Calculated properties

| Compound | Space group | Case | Theory | Remark | Result |
|---|---|---|---|---|---|
| trigonal In3PAs2 | P3m1 | (11-20)-oriented surface, slab thickness = 8.6 Å | hybrid DFT (HSE06) | - | ionization potential 5.42 eV |
| Zn3Hg3S4Se2 | P1 | - | DFT (PBEsol) | - | formation energy -0.47 eV/atom |
| tetragonal Hf2Si (hafnium silicide) | I4/mcm | point defect V_Si×, 24-site supercell, μ_Si at the Si-rich limit | RPBE | doubtful: it includes the strain energy of another functional's geometry | formation energy 3.15 eV |
| tetragonal Ti5Se4 (titanium selenide) | I4/m | point defect C_i×, 27-site supercell | DFT (r2SCAN) | - | largest shift of a host atom 0.853 Å |